DFT results

Calculations on a regular O site near the amorphous Al2O3/SnO(001) interface (3.8 Å into the amorphous Al2O3 from interface 1, total charge +1, reaction: O-H → H on another O, sought towards the channel's middle) with r2SCAN+rVV10 + harmonic transition-state theory (remark: one path at one site in one model; only H's modes are counted; no tunnelling; not checked against measurements) yield a hydrogen-to-deuterium isotope effect on the forward reaction rate at 125 °C of 3.0, a hydrogen-to-deuterium isotope effect on the forward reaction rate at 400 °C of 2.1, a KIE (kH/kD) of the reverse reaction at 125 °C of 2.9 and a KIE (kH/kD) of the reverse reaction at 400 °C of 2.1.